At the DD-r²SCANH level, chalcopyrite copper gallium diselenide [I-42d] shows a computed largest E$_{g}$ near the Fermi energy of 1.258 eV and a computed energy of the lowest unoccupied state relative to the highest occupied state of 1.258 eV. Experiment gives CuGaSe2 (I-42d) a band gap of 1.7 eV (chalcopyrite, direct). At the HSE06 level, P substituting for N (next to 2 Al, 1 Ga and 3 Sc) in Sc2Ga3AlN6 [C2/m] (1 in 18) shows a computed largest E$_{g}$ near the Fermi energy of 2.493 eV and a computed energy of the lowest unoccupied state relative to the highest occupied state of 2.493 eV. According to evGW0@r²SCAN, Ge$_\text{Si}$ (site 1 of 3) in Co2 Mo1 Si3 [R3m] (substitution level 1/12) has a computed largest E$_{g}$ near the Fermi energy of 0.540 eV and a computed energy of the lowest unoccupied state relative to the highest occupied state of 0.540 eV. At the mBJ level, tin disulfide [Fd-3m] shows a computed largest E$_{g}$ near the Fermi energy of 2.137 eV and a computed energy of the lowest unoccupied state relative to the highest occupied state of 2.137 eV. Experimentally, SnS2 (P-3m1) has a band gap of 2.22 eV (single crystal, n-type, grown by chlorine vapor transport).